## the aqueous oxidation of the Si-Si bond of SiH(OH)-Si on an edge of a ten-atom cage cut from silicon and capped with H, as on a (100) face (a cluster model of silicon) by peracetic acid with HF, 3 further explicit waters, etchant at 1 mol/L, its parts already together, multistep oxidation
r2SCAN-D4/SMD//B3LYP-D4 results
remark: this method missed its lab check
Gibbs energy barrier at 25 °C (largest rise from the reactants or any minimum reached first): 60.4 kJ/mol
log10 of the Eyring rate per bond in s⁻¹ (25 °C, 1 mol/L of preassociated etchant): 2.2

## the aqueous cleavage of the Sn-O bond of Sn(CH3)2(OH)-OSn(OH)2CH3 (a cluster model of a tin-oxo resist) by acid hydrolysis with H3O⁺, 3 further explicit waters, etchant at 1 mol/L, hydrolysis
ωB97M-V/SMD//B3LYP-D4 results
remark: this method missed its lab check; rough, as its top isn't a saddle; the metal has fewer neighbors than in many solids, so may react far more easily than its film; the metal may hold too few waters; ωB97M-V's barriers on metals are below measured ones; forms with a further bridge, which can be much lower, were left out
Gibbs energy barrier at 25 °C (largest rise from the reactants or any minimum reached first): 31.6 kJ/mol
log10 of the Eyring rate per bond in s⁻¹ (25 °C, 1 mol/L of etchant): 7.3

## hydrolysis of the Ge-Ge bond in Ge(GeH3)(OH)F-GeH3 (a cluster model of germanium) in aqueous solution, 3 additional explicit water molecules, pure water, direct pathway without an adduct, not the lowest path found
PBE0-D3(BJ)/SMD//B3LYP-D4 results
remark: this method missed its lab check; ωB97M-V's barriers for Ge and SiGe are far above those from measured etch rates
Gibbs energy barrier at 25 °C (largest rise from the reactants or any minimum reached first): 140.0 kJ/mol

## rupture of the B–O bond of B(OH)2-OSi(OH)3 (a molecular model of borosilicate glass) by the OH⁻ anion in water, explicit solvation by 4 further H2O, 1 mol dm⁻³ etchant, by an associative mechanism
ωB97M-V/SMD//B3LYP-D4 results
remark: this method missed its lab check
Gibbs energy barrier at 25 °C (largest rise from the reactants or any minimum reached first): 40.8 kJ/mol
log10 of the Eyring rate per bond in s⁻¹ (25 °C, 1 mol/L of etchant): 5.7

## Zn-O bond cleavage in Zn(OH)(H2O)2-OIn(OH)2(H2O) (a cluster model for In, Ga, Zn or Sn oxides such as IGZO or ITO) by aqueous H3PO4, pathway other than the lowest located, new ligand first coordinates at the metal center, 3 additional waters treated explicitly, 1 molar etchant
LC-ωPBE-D3(BJ)/SMD//B3LYP-D4 results
remark: this method missed its lab check; the metal has fewer neighbors than in many solids, so may react far more easily than its film; the metal may hold too few waters; ωB97M-V's barriers on metals are below measured ones; forms with a further bridge, which can be much lower, were left out
Gibbs energy barrier at 25 °C (largest rise from the reactants or any minimum reached first): 31.5 kJ/mol

## hydrolysis of the Ta–O bond in the Ta2O5 cluster model TaO(OH)2-OTaO(OH)2 by H2O in aqueous solution, microsolvated by 2 additional waters, hydrolysis in pure water
r2SCAN-D4/SMD//B3LYP-D4 results
remark: this method missed its lab check; rough, as its top isn't a saddle; the metal has fewer neighbors than in many solids, so may react far more easily than its film; the metal may hold too few waters; ωB97M-V's barriers on metals are below measured ones; forms with a further bridge, which can be much lower, were left out
Gibbs energy barrier at 25 °C (largest rise from the reactants or any minimum reached first): 50.7 kJ/mol
log10 of the Eyring rate per bond in s⁻¹ (25 °C, in pure water): 3.9

## breaking of the Ga-Sb bond in a cluster model of GaSb, Ga(OH)2(H2O)-SbH2, on reaction with HF in the aqueous phase, pathway other than the lowest located, new ligand first coordinates at the metal center, 3 additional waters treated explicitly, 1 molar etchant
r2SCAN-D4/SMD//B3LYP-D4 results
remark: this method missed its lab check; the metal has fewer neighbors than in many solids, so may react far more easily than its film; the metal may hold too few waters; ωB97M-V's barriers on metals are below measured ones
Gibbs energy barrier at 25 °C (largest rise from the reactants or any minimum reached first): 99.9 kJ/mol

## the aqueous cleavage of the Sn-O bond of Sn(CH3)2(OH)-OSn(OH)2CH3 (a cluster model of a tin-oxo resist) by water, 3 further explicit waters, in pure water, hydrolysis
ωB97M-V/C-PCM//B3LYP-D4 results
remark: this method missed its lab check; rough, as its top isn't a saddle; the metal has fewer neighbors than in many solids, so may react far more easily than its film; the metal may hold too few waters; ωB97M-V's barriers on metals are below measured ones; forms with a further bridge, which can be much lower, were left out
Gibbs energy barrier at 25 °C (largest rise from the reactants or any minimum reached first): 39.8 kJ/mol
log10 of the Eyring rate per bond in s⁻¹ (25 °C, in pure water): 5.8